{"compound": "SrCaHgSn", "space_group": "P4/nmm", "method": "r2SCAN", "elastic shear modulus [GPa]": 28.4, "Young's modulus [GPa]": 67.8}
{"compound": "HgTaO3", "space_group": "P4_12_12", "method": "r2SCAN", "elastic shear modulus [GPa]": 63, "Young's modulus [GPa]": 161}
{"compound": "BaBi", "space_group": "P-62m", "method": "r2SCAN+rVV10", "elastic shear modulus [GPa]": 15, "Young's modulus [GPa]": 38}
{"compound": "Be4SiAs2Se3", "space_group": "I-4m2", "method": "r2SCAN", "elastic shear modulus [GPa]": 59, "Young's modulus [GPa]": 143}
{"compound": "PbAl2O4", "space_group": "Ama2", "method": "r2SCAN", "elastic shear modulus [GPa]": 41, "Young's modulus [GPa]": 105}
{"compound": "PoO2", "space_group": "Pa-3", "method": "r2SCAN", "elastic shear modulus [GPa]": 72, "Young's modulus [GPa]": 190}
{"compound": "Y2W3O12", "space_group": "P21/c", "method": "r2SCAN", "elastic shear modulus [GPa]": 33, "Young's modulus [GPa]": 85}
{"compound": "ordered Zr0.5Ti0.5C", "space_group": "R-3m", "method": "r2SCAN", "elastic shear modulus [GPa]": 175, "Young's modulus [GPa]": 423}